Computed values

| compound | symmetry | system | functional | remark | ΔH$_{f}$ [eV/atom] |
|---|---|---|---|---|---|
| Pt$_{2}$Ni$_{9}$Ge | I4/mmm | I4/mmm configuration, 56% heteroatomic pairs | r2SCAN meta-GGA | - | -0.12 |
| Ag$_{2}$Te$_{3}$ | Immm | - | DFT (PBEsol) | - | 0.06 |
| Cu2ZnSnS2Se2 | Fmm2 | - | DFT-LDA | - | -0.39 |
| CoAl$_{2}$Si$_{2}$ | C2/m | - | DFT-LDA | doubtful: it includes the strain energy of another functional's geometry | -0.36 |
| Ta$_{3}$Pt$_{2}$ | I4/mmm | - | TM | - | -0.46 |
| AgCu2AsSO3 | Cm | - | DFT (PBEsol) | - | -0.55 |
| MgSc$_{5}$Ni$_{3}$Au$_{3}$ | Imm2 | - | HSE06 hybrid DFT | doubtful: it includes the strain energy of another functional's geometry | -0.60 |
| Mg4NiRhRu2Sb4 | I222 | - | PET-OMat-S (machine-learned potential) | - | -0.35 |
| Ni2Co4Al3 | P-3m1 | - | DFT (PBEsol) | - | -0.23 |
| Rh$_{5}$Au | P4/mmm | - | AM05 | doubtful: it includes the strain energy of another functional's geometry | 0.08 |
| Ta2Ir5RuC4 | I4/mmm | - | TM | doubtful: it includes the strain energy of another functional's geometry | 0.68 |
| Fe$_{5}$PdNi$_{6}$ | Immm | - | SevenNet-l3i5 (machine-learned potential) | - | -0.09 |